Within HSE06, S on a lattice site paired with Bi on a lattice site in diamond-cubic germanium (Fd-3m, cubic) (at the measured lattice, charge 0, spin 1/2, about Cs symmetry, nucleus: Ge with 4 Ge at 2.45 Å, 6.15 Å from the atom with the most spin, mean of 2 alike) (remark: this charge is never the stable one; sensitive to the k-mesh; the isotropic part lacks core polarization) is found to have an isotropic ⁷³Ge hyperfine coupling a of -15.6 MHz and an axial ⁷³Ge hyperfine coupling b (A∥ = a + 2b) of -1.24 MHz.
Al on Ge's site next to N on O's site in α-quartz GeO2 (P3121) (charge +1, spin 1/2, about C1 symmetry, nucleus: Ge with 4 O at 1.72 to 1.88 Å, 2.92 Å from the atom with the most spin) was studied in HSE06 (remark: the isotropic part lacks core polarization), where its isotropic ⁷³Ge hyperfine coupling a equals 4.80 MHz and its axial ⁷³Ge hyperfine coupling b (A∥ = a + 2b) equals -0.25 MHz.
Within PBEsol on HSE06 geometries, Ge on La's site next to Ge on La's site in hexagonal La2O3 (P-3m1) (charge -1, spin 1/2, about C1 symmetry, nucleus: Ge with 3 O at 1.78 to 1.82 Å, part of the defect and with the most spin) (remark: this charge is never the stable one; the isotropic part lacks core polarization) is found to have an isotropic ⁷³Ge hyperfine coupling a of -483 MHz and an axial ⁷³Ge hyperfine coupling b (A∥ = a + 2b) of -16.3 MHz.
Within r2SCAN on HSE06 geometries, a Re-on-Si substitution in zincblende SiGe (an ordered alloy, charge +1, spin 1, about Td symmetry, nucleus: Ge with 3 Si at 2.41 Å and 1 Re at 2.46 Å, 2.46 Å from the atom with the most spin, mean of 4 alike) (remark: the isotropic part lacks core polarization) is found to have an isotropic ⁷³Ge hyperfine coupling a of 9.99 MHz and an axial ⁷³Ge hyperfine coupling b (A∥ = a + 2b) of 0.84 MHz.
A N self-interstitial paired with a Ge-on-Al substitution in w-aluminum nitride (charge -1, spin 1/2, about Cs symmetry, nucleus: Ge with 4 N at 1.79 to 2.03 Å, part of the defect and with the most spin) was studied in PBEsol on HSE06 geometries (remark: this charge is never the stable one; the isotropic part lacks core polarization), where its isotropic ⁷³Ge hyperfine coupling a equals -378 MHz and its axial ⁷³Ge hyperfine coupling b (A∥ = a + 2b) equals -11.4 MHz.
Within r2SCAN on HSE06 geometries, Al on Si's site next to Ge on Si's site in 4H-SiC (P63mc) (4H polytype, charge 0, spin 1/2, on the hexagonal site of Si and the hexagonal site of Si, about C1 symmetry, nucleus: Ge with 4 C at 1.95 to 1.98 Å, part of the defect, 4.84 Å from the atom with the most spin) (remark: probably depends on the cell's size; the isotropic part lacks core polarization) is found to have an isotropic ⁷³Ge hyperfine coupling a of 7.62 MHz and an axial ⁷³Ge hyperfine coupling b (A∥ = a + 2b) of -1.29 MHz.
A Si-on-Y substitution paired with a Ge-on-Y substitution in cubic yttria (Ia-3, cubic) (charge +1, spin 1/2, on the Y site with 6 O at a mean 2.28 Å and the Y site with 6 O at a mean 2.28 Å, about C1 symmetry, nucleus: Ge with 3 O at 1.82 to 1.89 Å, part of the defect and with the most spin) was studied in HSE06 (remark: this charge is never the stable one; the isotropic part lacks core polarization), where its isotropic ⁷³Ge hyperfine coupling a equals -775 MHz and its axial ⁷³Ge hyperfine coupling b (A∥ = a + 2b) equals -17.0 MHz.
Within r2SCAN on HSE06 geometries, a Ge-on-Ga substitution paired with a Cd-on-Ga substitution in wurtzite gallium nitride (charge +1, spin 1/2, about C1 symmetry, nucleus: Ge with 4 N at 1.83 to 1.89 Å, part of the defect, 3.92 Å from the atom with the most spin) (remark: the isotropic part lacks core polarization) is found to have an isotropic ⁷³Ge hyperfine coupling a of 0.94 MHz and an axial ⁷³Ge hyperfine coupling b (A∥ = a + 2b) of -0.02 MHz.